Simulation summary

HSE06 at r²SCAN's lattice run on A-lanthanum oxide, native O interstitial next to an Y-on-La substitution, q = -2, 4-coordinate O site, point group C1 (remark: the structure may be metastable in r2SCAN) finished: O–Y bond length at the defect = 2.200 Å